PBEsol+D3(BJ)-ATM gives antimony incorporated on the germanium sublattice in orthorhombic SnGeO4 in Cmmm, orthorhombic (substituted fraction x = 1/4) a substitution energy E_sub of 1.48 eV.

PBE predicts that a neutral molybdenum vacancy (next to 4 S and 2 Se) in a sheet of WMo2S2Se4 (27-atom host supercell) (remark: doubtful: the moment doesn't fit the electron count, so bands are partly filled on this k-mesh) has a total magnetization of the cell of 1.466 Bohr magnetons and a highest spin moment of any atom of 0.173 Bohr magnetons.

PBE+U predicts that aluminum incorporated on the chromium sublattice in a sheet of GeCrTe3 (doped with 25% aluminum) has an IP of 4.96 eV.

r2SCAN predicts that a freestanding sheet of In6Te3SeS2 has a ΔEf of -0.56 eV/atom.

PBEsol predicts that a neutral oxygen vacancy (next to 1 Ge) in monoclinic Hf2GeSiO8 in C2, monoclinic (supercell size: 24 atoms, reference: pure elements) has a ΔEf of 3.78 eV.

WC predicts that rhombohedral sodium hafnium oxide Na8HfO6 in R-3, rhombohedral has a computed band gap Eg of 2.62 eV.

PBEsol gives the (100) surface of Li2ScInO4 in I-4m2 (8.5 Å film) an IP of 5.34 eV.

PBE predicts that the S-MgCuAl2 (001) surface (3.6 Å thick) has a work function φ of 4.08 eV.

PBE predicts that neutral hydrogen in an interstitial position in tetragonal Ti5SiN8 in I-4, tetragonal (28-atom host supercell) (remark: doubtful) has a total magnetization of the cell of 0.338 Bohr magnetons and a highest spin moment of any atom of 0.048 Bohr magnetons.

LDA+SOC gives a (10-10)-oriented film of barium tantalum sulfide BaTaS3 (approximately 12 Å thick) (remark: doubtful) a mean density of states in a window of roughly ±0.2 eV centred on EF of 0.300 states/eV per atom.

PBE predicts that the hexagonal intermetallic CoCu (11-20) surface in P-6m2, hexagonal (6.1 Å thick) (remark: doubtful) has a spin polarization around the Fermi energy of -71.40 %.

PBE gives the FeB-type HfSi (100) surface (17.2 Å thick) a mean density of states in a window of roughly ±0.2 eV centred on EF of 0.464 states/eV per atom.

LDA predicts that the orthorhombic TiGeSi (110) surface in F222, orthorhombic (4.2 Å thick) (remark: doubtful: it includes the strain energy of another functional's geometry) has an E_surf of 2.03 J/m².

r2SCAN gives orthorhombic barium strontium zirconium oxide BaSrZr2O6 in Cmmm, orthorhombic a mean atomic volume of 14.5 Å^3/atom.

r2SCAN+SOC gives sulfur incorporated on the carbon sublattice (next to 3 Nb and 3 Ti) in trigonal titanium niobium aluminum carbide Ti3NbAl2C2 in P3m1, trigonal (substituted fraction x = 1/8) (remark: doubtful: it includes the strain energy of another functional's geometry) a substitution energy E_sub of 0.73 eV.

HSE06@PBE predicts that a freestanding sheet of Ga4TeSeS2 (remark: doubtful) has a CBM depth below vacuum of 3.85 eV.

LAK predicts that the (11-20) surface of GaAlNP in P3m1 (3.5 Å film) has a computed band gap Eg of 2.99 eV.

PET-OMat-S (machine-learned potential) predicts that orthorhombic potassium iron sulfide KFe2S3 in Cmcm, orthorhombic has a ΔEf of -0.72 eV/atom.

PBE+D3 predicts that the cubic intermetallic Al3Ag (111) surface in Pm-3m, cubic (7.0 Å thick) (remark: doubtful: it includes the strain energy of another functional's geometry) has an E_surf of 0.91 J/m².

LAK predicts that Li6Sb2Se3S3 in P1 (remark: doubtful: it includes the strain energy of another functional's geometry) has a mixing energy relative to Li3SbS3 and Li3SbSe3 in the R-3 structure of 6.156 meV atom⁻¹.

PBEsol predicts that a neutral O vacancy (next to 1 W) in WO3 in P4/nmm (32-atom cell, W-rich) (remark: doubtful: it includes the strain energy of another functional's geometry) has a ΔEf of 1.13 eV.

Experimentally, bulk CaCl2 (Pnnm) has a band gap of 10.5 eV (single crystal, XPS and quantum yield). HSE06@PBE predicts that the cubic calcium chloride CaCl2 (111) surface in Fm-3m, cubic (11.5 Å thick) has a computed minimum direct band gap of 6.772 eV.

PBEsol predicts that a neutral gallium vacancy in rhombohedral indium gallium aluminum oxide InGaAl2O6 in R3, rhombohedral (40-atom host supercell) has a total magnetization of the cell of 2.999 Bohr magnetons and a highest spin moment of any atom of 0.338 Bohr magnetons.

PBE gives a sheet of Ge4H a lattice parameter a of 4.061 Å and a height difference Δz between the highest and lowest atoms of 13.90 Å.